compound	symmetry	theory	density [g cm⁻³]	E_coh [eV/atom]
monoclinic Ba3SnO5 (barium tin oxide)	C2, monoclinic	r2SCAN	6.37	5.26